[ωB97X-D3(BJ)] the transition state of the gas-phase protolysis GeClF3 + HF → GeF4 + HCl, singlet path: Ge-Cl distance (breaking bond) = 2.38 Å, Ge-Cl Mayer bond order (breaking bond) = 0.65, H-F distance (breaking bond) = 1.15 Å, H-F Mayer bond order (breaking bond) = 0.46, Ge-F distance (forming bond) = 1.91 Å, Ge-F Mayer bond order (forming bond) = 0.58
[ωB97X-D3(BJ)] transition state for the gas-phase ligand-exchange reaction GeCl4 + GeH4 → GeHCl3 + GeH3Cl, singlet path: Ge-Cl distance (breaking bond) = 2.30 Å, Ge-Cl Mayer bond order (breaking bond) = 0.67, Ge-H distance (breaking bond) = 1.79 Å, Ge-H Mayer bond order (breaking bond) = 0.39, Ge-H distance (forming bond) = 1.68 Å, Ge-H Mayer bond order (forming bond) = 0.51